Calculated properties

Ba2 Ge1 S4 Sn1, two-dimensional crystal; DFT (PBE); me* 0.30 m0
CsYHgSe3 (Cmcm), +2% biaxial strain in the (001) plane; DFT (PBEsol); me* 0.21 m0
InGaSSe (R3m), +1.5% uniaxial strain along [11-20]; r²SCAN+D3(BJ); me* 0.15 m0
Ba3ZrSn2O9 (Pmmm), on the lattice of Ba3ZrTi2O9; r²SCAN+rVV10; me* 0.29 m0
trigonal Mg2 P2 Sr1 (P-3m1, #164); PBE+D3(BJ); me* 0.38 m0
marcasite-type OsSb2, +1% [100] uniaxial strain; r2SCAN meta-GGA; me* 0.64 m0
Ag1 Bi1 Cl4, two-dimensional crystal; DFT-LDA; me* 0.52 m0
hexagonal B5 Ga1 N6 (P-62m, #189), biaxially strained by -2.4% in the (11-20) plane, cell otherwise fixed; GFN1-xTB (tight binding) (remark: doubtful: it relaxed to a cell whose proportions differ from the given one's by over 8%); me* 1.20 m0
MgV2O6 (C2/m), +0.8% uniaxial strain along [100]; DFT (PBEsol) (remark: doubtful); me* 2.72 m0
monoclinic Al2 As5 Ga4 P1 (Cm, #8), biaxially strained by -1.5% in the (100) plane; DFT (PBEsol); me* 0.11 m0
Pb3S2Se (P-3m1); DFT (PBE) (remark: doubtful: the gap is so narrow that the bands may be inverted); me* 0.11 m0
monoclinic NaOH (P21/m), -1% biaxial strain in the (001) plane; DFT (PBEsol); me* 0.47 m0
monoclinic Hf1 Mo1 O5 (Pm, #6); DFT (PBE) (remark: doubtful: the k-points may have missed a band edge, or a crossing of bands); me* 0.81 m0
cubic Hf1 O4 Si1 (F-43m, #216), biaxially strained by +2% in the (111) plane, cell otherwise fixed; DFT (PBE); me* 0.65 m0
trigonal F6 K5 Li1 (P-3m1, #164); PW91; me* 0.56 m0
orthorhombic Ge1 Si3 Sn2 (Imm2, #44); MS2; me* 0.20 m0
orthorhombic Ge3 Si2 Sn1 (C222, #21); DFT (PBEsol) (remark: doubtful: the gap is so narrow that the bands may be inverted); me* 0.14 m0
alumotantite (AlTaO4), biaxially strained by +1% in the (001) plane; DFT-LDA; me* 0.86 m0
monoclinic C1 O8 Si3 (C2, #5); r2SCAN meta-GGA; me* 0.52 m0
monoclinic Al3 Ga1 N6 Sc2 (Cm, #8); DFT (PBE); me* 0.32 m0
trigonal Cd2 Hg3 Mg1 S6 (P3m1, #156); r2SCAN meta-GGA; me* 0.09 m0
Pb2ZrTiO6 (Pmm2); DFT (PBEsol) (remark: doubtful); me* 1.00 m0
orthorhombic O3 Si1 Zn1 (Imm2, #44), -3% uniaxial deformation along [010], cell otherwise fixed; DFT (PBE); me* 0.33 m0
hexagonal Al1 As1 B1 N1 (P-6m2, #187); r²SCAN+D3(BJ)-ATM (remark: doubtful: it relaxed to a cell whose proportions differ from the given one's by over 8%); me* 0.12 m0
HfZrN2Br2, sheet, +1.5% uniaxial strain in its plane, at right angles to a shortest lattice vector; r2SCAN meta-GGA; me* 0.57 m0
tetragonal Li4 O10 Si2 Ti1 Zr1 (P4mm, #99), biaxially strained by +2.4% in the (001) plane; DFT (PBEsol); me* 2.02 m0
tetragonal Na6 O5 Pb1 (I4mm, #107); DFT (PBE); me* 0.32 m0
SrPbSnTiO6 (I-4); r2SCAN meta-GGA (remark: doubtful); me* 0.73 m0
ScInS3 (Cm); DFT (PBEsol) (remark: doubtful); me* 0.55 m0
monoclinic Al1 In1 N5 Sc3 (Cm, #8), biaxially strained by +3.6% in the (100) plane; DFT (PBEsol); me* 0.51 m0
CdSiO3 (R32); DFT (PBE); me* 0.25 m0
Mn2SnTiO6 (R3); DFT (PBEsol); me* 0.43 m0